Computed values

C₃H₂F₆O₄S₂ in P2₁, monoclinic (at 2 GPa) was studied in PBEsol+D3(BJ) (remark: doubtful), where its conduction-band effective mass equals 4.63 m0.
Within SevenNet-l3i5 (machine-learned potential), RbAlSe₂O₈ in P3̄m1, trigonal is found to have an E_f of -1.30 eV/atom.
Within PBEsol, SmPtGe in Cmcm is found to have a V/N of 20.8 Å^3/atom.
Within PBEsol, AgAlPbTe4 in I-4 is found to have an electronic DOS in a window of about ±0.2 eV centered on the Fermi energy of 0.174 states/eV per atom.
Mg₃Y₂Lu₂Co₂ in C2/m, monoclinic (C2/m order with 42% unlike pairs) was studied in HSE06, where its computed energy band gap equals 0.00 eV.
Within r2SCAN, TlAlPAs in I4₁md, tetragonal (on the lattice of ScAlPAs) is found to have an electronic DOS in a window of about ±0.2 eV centered on the Fermi energy of 0.359 states/eV per atom.
IrNiCu₃Al₅ in P4mm, tetragonal was studied in vdW-DF-C09, where its electronic DOS in a window of about ±0.2 eV centered on the Fermi energy equals 0.302 states/eV per atom.
Ti2Nb2WRu3 in I4mm was studied in r2SCAN, where its computed energy band gap equals 0.00 eV.
Within HSE06, BiAs₃Se₆ in P2₁/m, monoclinic is found to have a shortest bond length from Bi to its first coordination sphere of 2.749 Å and a distance from Bi to its farthest first-shell neighbor of 3.829 Å.
Within HSE06, YGaS₃ in Pnma, orthorhombic is found to have a computed smallest direct gap of 2.286 eV.
Au₃BiSe₄ in C2/m, monoclinic was studied in r2SCAN, where its mean first-shell distance ⟨R⟩ for the Se site equals 2.761 Å.
Within LAK, LaCu₃P₂ in P3̄m1, trigonal is found to have an electronic DOS in a window of about ±0.2 eV centered on the Fermi energy of 0.062 states/eV per atom.
GeSi₅ in P3̄m1, trigonal (+2% uniaxial strain along [0001]) was studied in GFN1-xTB (tight binding), where its conduction-band effective mass equals 0.35 m0.
Within PBEsol, CsIrF₆ in R3̄m, rhombohedral (-0.75% uniaxial strain along [0001]) is found to have a V/N of 18.2 Å^3/atom.
LaCo₄B in P6/mmm, hexagonal (spins ferromagnetic) was studied in r2SCAN (remark: doubtful: it includes the strain energy of another functional's geometry), where its E_f equals -0.12 eV/atom.
ScCoGeC in Pmc21 was studied in PBEsol+DMFT, where its largest local d moment surviving at long times in the paramagnet equals 0.168 μB, its largest instantaneous d-shell moment m_inst equals 1.418 μB and its mass enhancement factor equals 1.206.